trigonal Au-Sn-Bi compound Au<sub>2</sub>SnBi (space group P3m1, #156) was studied in PET-OMat-S (machine-learned potential), where its volume equals 25.2 Å³/atom.
hexagonal Th-Bi compound ThBi (space group P6<sub>3</sub>/mmc, #194) was studied in PBEsol, where its volume equals 33.9 Å³/atom.
tetragonal lead magnesium sulfide (PbMgS<sub>2</sub>) (space group I-42d, #122) was studied in WC, where its volume equals 28.5 Å³/atom.
Within r2SCAN, tetragonal Al-Ir-Li compound AlIrLi<sub>2</sub> (space group I4/mmm, #139) is found to have a volume of 13.7 Å³/atom.